DFT results

r²SCAN+rVV10 run on fluorinated (-111) surface of monoclinic HfO2 with 18.3 F atoms per nm², F atom (bonded to Hf of the surface) of reacted F2 (split into 2 × F (on Hf)), surface coverage 0.76 nm⁻² (remark: the surface is metastable, as it has a lower form; other products may be lower) finished: F(adsorbate)-Hf(surface) bond distance = 1.89 Å, height z (z = 0 at the top heavy atom of the adsorbate-free surface) = -0.1 Å